Simulation summary

Q: What does DFT (r2SCAN) give for rhombohedral La2RhIr3 (#166)?
A: The La 5d orbital occupancy per atom is 2.2, the occupied La 5d band centre relative to E_F is -2.98 eV, the La 4f orbital occupancy per atom is 0.3, the occupied La 4f band centre relative to E_F is -1.97 eV, the Rh 4d orbital occupancy per atom is 8.2 and the occupied Rh 4d band centre relative to E_F is -2.44 eV.

Q: What does DFT (r2SCAN) give for orthorhombic MgCuGa2 (#63)?
A: The Cu 3d orbital occupancy per atom is 9.7, the occupied Cu 3d band centre relative to E_F is -3.98 eV, the Ga 4s orbital occupancy per atom is 1.2, the occupied Ga 4s band centre relative to E_F is -6.81 eV, the Ga 4p orbital occupancy per atom is 2.7 and the occupied Ga 4p band centre relative to E_F is -3.77 eV.

Q: What does r2SCAN+rVV10 give for monoclinic Sr2InSbP (#11)?
A: The In 5s orbital occupancy per atom is 1.3, the occupied In 5s band centre relative to E_F is -5.91 eV, the In 5p orbital occupancy per atom is 2.1, the Sb 5s orbital occupancy per atom is 1.7, the occupied Sb 5s band centre relative to E_F is -9.13 eV and the Sb 5p orbital occupancy per atom is 4.2.

Q: What does DFT (r2SCAN) give for hexagonal La3AlVS7 (#173)?
A: The S 3p orbital occupancy per atom is 4.7 and the occupied S 3p band center relative to the valence band maximum is -3.15 eV.

Task: estimate the DFT (r2SCAN) result for Tb3Cu4Sn4 (Immm).
Answer: Sn 5p orbital occupancy per atom 3.2 and occupied Sn 5p band centre relative to E_F -2.72 eV

Q: What does DFT (r2SCAN) give for orthorhombic YSc2Ni4Ge4 (#71)?
A: The Y 4d orbital occupancy per atom is 2.3, the occupied Y 4d band centre relative to E_F is -2.80 eV, the Sc 3d orbital occupancy per atom is 1.9, the occupied Sc 3d band centre relative to E_F is -2.26 eV, the Ni 3d orbital occupancy per atom is 8.9 and the occupied Ni 3d band centre relative to E_F is -2.04 eV.

Q: What does DFT (r2SCAN) give for orthorhombic Cu2CdGeSe2S2 (#42)?
A: The Cu 3d orbital occupancy per atom is 9.8, the occupied Cu 3d band center relative to the valence band maximum is -1.86 eV, the Cd 4d orbital occupancy per atom is 10, the occupied Cd 4d band center relative to the valence band maximum is -8.98 eV, the Ge 4s orbital occupancy per atom is 1.3 and the occupied Ge 4s band center relative to the valence band maximum is -10.47 eV.

Task: estimate the r2SCAN+rVV10 result for rhombohedral C12H24N3O12Sm (#146).
Answer: C 2p orbital occupancy per atom 2.4, occupied C 2p band center relative to the valence band maximum -4.76 eV, O 2p orbital occupancy per atom 4.8 and occupied O 2p band center relative to the valence band maximum -2.95 eV